Computed values

Ti2WCu in P4/mmm, neutral W-on-Ti antisite, 32-atom cell by r2SCAN meta-GGA -> average outward displacement of the defect's nearest neighbors -0.008 Å, maximum atomic displacement in the host lattice 0.035 Å
orthorhombic CaZrO$_3$, As at the O position (4-fold site), 1 in 24 by DD-RSH-CAM (remark: doubtful) -> calculated largest gap near E$_F$ 2.426 eV
Sc$_6$Au$_5$Ag in Cmmm by r2SCAN+SOC -> calculated band-gap energy 0.00 eV
Ba$_3$MgAg$_2$ in P4/mmm, Pt at the Ag position, 1 in 8 by PET-MAD-S 1.6 (machine-learned potential) -> substitutional energy -1.18 eV
SrPtGa$_3$ in I4mm, Au at the Pt position, 1 in 5 by SevenNet-l3i5 (machine-learned potential) -> substitutional energy 0.78 eV
LiCuAl$_2$Se$_4$ in I$\bar{4}$, neutral Li vacancy defect, 64-atom cell by DFT (PBEsol) (remark: doubtful) -> net magnetic moment of the simulation cell (spin only) 0.328 μB, maximum site-projected spin moment 0.027 μB
PdCu8, (100) film, about 12 Å thick ({110} on the underlying cubic axes), with Ag for the outermost Cu by DFT (PBEsol) (remark: doubtful) -> density of states within about 0.2 eV of the Fermi energy 0.322 states/eV per atom
Hf3SSe3Te2 in Cm by rev-vdW-DF2 -> average volume per atom 26.3 Å³ per atom
Rb$_2$CaSn$_2$Se$_4$ (010) surface in C2/m, 8.3 Å film by HSE06 hybrid DFT -> calculated min. direct gap 1.804 eV
UO$_2$F$_2$ in R$\bar{3}$m, N at the O position, 1 in 14 by rVV10 -> net magnetic moment of the simulation cell (spin only) 1 μB, maximum site-projected spin moment 0.427 μB
La$_2$PtN$_2$ in Fmmm by r2SCAN meta-GGA -> average volume per atom 17.8 Å³ per atom
orthorhombic perovskite KNbO$_3$, Ru at the Nb position, 1 in 8 by DFT (PBEsol) (remark: doubtful) -> calculated largest gap near E$_F$ 0.630 eV
BeSe in P4/nmm, Sb at the Se position, 1 in 16 by rVV10 -> substitutional energy 2.99 eV
Cu$_5$Si$_2$S$_7$ in P1, As at the Si position, 1 in 4 by HSE06 hybrid DFT -> density of states within about 0.4 eV of the Fermi energy 0.293 states/eV per atom
InVO$_4$-I by HISS -> calculated largest gap near E$_F$ 5.535 eV, calculated highest occupied to lowest unoccupied eigenvalue gap 5.535 eV
PdAu$_2$ (10$\bar{1}$1) surface in R$\bar{3}$m, 3.7 Å film by r2SCAN+SOC (remark: doubtful: it includes the strain energy of another functional's geometry) -> surface energy 1.41 J/m^2
MoNiSi in Pnma by DFT-LDA -> density of states within about 0.4 eV of the Fermi energy 0.714 states/eV per atom
HoSF (100) surface in P4/nmm, 3.7 Å film by EV93 -> calculated band-gap energy 0.60 eV
Zr$_3$Sc$_5$Pb$_8$ in Cm by HSE06 hybrid DFT (remark: doubtful: it includes the strain energy of another functional's geometry) -> alloy formation enthalpy from the Pnma parent compounds ScPb and ZrPb -2.934 meV/atom
TiPd2In in Fm-3m, Co substituting for Pd, 1 in 16 by r2SCAN meta-GGA -> length of lattice vector a 6.386 Å, mean dopant-site bond length (CN = 8) 2.725 Å, relative variation of the volume per atom -0.699 %
CsB3H3 in Fm-3m, C substituting for B, 1 in 24 by r2SCAN meta-GGA -> length of lattice vector a 9.529 Å, d$_{avg}$ (doped site to nearest atom) 1.086 Å, relative variation of the volume per atom -1.122 %
marcasite-type RuN$_2$, Ni at the Ru position, 1 in 8 by optPBE-vdW -> substitutional energy 0.08 eV
SrCaAl$_4$O$_8$ in Imm2, neutral O vacancy defect (site 2 of 3), 42-atom cell, from the pure elements by r2SCAN+D3(BJ) -> defect formation energy 6.44 eV
Hf$_4$GaC$_3$ in P6$_3$/mmc, Si at the C position (site 2 of 2), 1 in 18 by DFT (PBEsol) -> substitutional energy 2.87 eV